Calculated properties

HfZrTa4Al2C8 (P1)
functional: DFT (LDA)
remark: doubtful: it includes the strain energy of another functional's geometry
enthalpy of mixing ΔH_mix from the P1 end members HfTa2AlC4 and ZrTa2AlC4: 0.240 meV/atom